DFT results

compound	system	functional	remark	result
nickel interstitial in amorphous ZrO2	q = +1, midgap Fermi level, mean over the most stable site in each supercell	PBEsol on r2SCAN geometries	not checked against measurements; a learned potential made the glass	solution energy with bulk nickel as the reference state 0.83 eV; solution energy referenced to the isolated Ni atom -4.63 eV
low-density amorphous structure of InGaZnO4 at 5.53 grams per cubic centimetre	O atom (bonded to 2 In and 1 Zn; 3.21 Å from the defect) at an O vacancy with one H 2.2 Å away (charge -1; as H on metal; the missing O was bonded to 2 In and 1 Ga; the metals nearest to the vacant site are In at 1.4 Å, In at 1.9 Å, Ga at 2.9 Å, Zn at 3.0 Å and Ga at 3.1 Å)	r²SCAN	such values missed their lab check; a learned potential made the glass; it may ionize in a larger cell; metals trap two of the electrons, and in HSE06 such forms are almost never as stable as charge +1	¹⁷O NMR quadrupolar coupling parameter C_Q 4.63 MHz; η (EFG) 0.54